compound & space group & case & method & electronic DOS in a window of about ±0.4 eV centered on the Fermi energy [states/eV per atom] \\
\hline
IrPtRh4Ni2Al8 & Imm2 & -3% uniaxial strain along [001] & BLYP & 0.429 \\